Formula; Symmetry; Case; Theory; Remark; Result
H2Hg2SiO5; Imm2, No. 44; -; r2SCAN meta-GGA; -; "density ρ 5.891 g/cm3; average nearest-neighbor distance 1.510 Å; lattice parameter a 8.478 Å; length of lattice vector b 12.37 Å; lattice parameter c 5.498 Å; mean Hg-site bond distance (CN = 4) 2.240 Å"
CdKSb; P4/nmm, No. 129; -; WC; -; lowest optical phonon frequency at Γ (imaginary shown as negative) 34.70 cm-1
ScYAl2O6; P-3m1; at 10 GPa; GW (G0W0 from PBE); -; calculated direct gap Eg,dir 6.322 eV
HfSTe; -; freestanding sheet, isotropic in-plane strain of +1%; r2SCAN meta-GGA; doubtful; ionization potential (IP) 4.9 eV
Nb2O5 (niobium(V) oxide); P21/m, No. 11; uniaxial strain ε = +1.2% along [100]; PET-OMAD-S+D3(BJ) (machine-learned potential); -; "E(ε) − E(0) 0.695 meV/atom; uniaxial stress σ (positive in tension) 1.467 GPa"
Ba2ZrTiO6; Fm-3m; -; BLYP; -; E_f -3.5 eV atom⁻¹
BiNaF2Br2; P4mm, No. 99; ε_biax = +2% in the (001) plane; DFT (PBE); -; "lattice parameter a 4.184 Å; lattice parameter c 7.016 Å; density ρ 5.811 g/cm3; average nearest-neighbor distance 2.669 Å; strain perpendicular to the (001) plane -2.537 %"
ZrPtS2Se2; -; sheet, -0.75% biaxial strain in its plane; PET-OMat-S (machine-learned potential); -; "E(ε) − E(0) 0.978 meV/atom; average in-plane stress (tensile positive) -0.567 N/m"
PtPb3Se3Te; P4/mmm; -; DFT (PBEsol); -; density of electronic states g(E) within roughly 0.2 eV on either side of the Fermi level 0.374 states/eV per atom
Sn2GeSi; Pmm2, No. 25; ε_biax = +1% in the (001) plane; DFT-LDA; -; "longest Si–neighbour distance in the first coordination sphere 2.588 Å; strain perpendicular to the (001) plane -0.924 %"
Fe4C; Pm-3m, No. 221; lattice parameters set to Fe4N values; DFT (PBEsol); -; "density of electronic states g(E) within roughly 0.2 eV on either side of the Fermi level 1.196 states/eV per atom; electron spin polarization in an energy window around EF -38.54 %; maximum atom-resolved spin moment 2.836 Bohr magnetons"
Cu3Au-type Au3Pd; -; uniaxial strain ε = +3% along [001]; DFT (PBEsol); -; average volume per atom 16 A^3/atom